{"formula": "BaAg2S2", "sg": "I4/mmm, no. 139", "xc": "DFT (r2SCAN)", "B0 [GPa]": 60}